First-principles data

Mg3N (P63/mmc) | DFT-r2SCAN | volume per atom: 17 Å3/atom
RaGe2Br6 (P4/mmm) | r²SCAN+rVV10 | volume per atom: 36 Å3/atom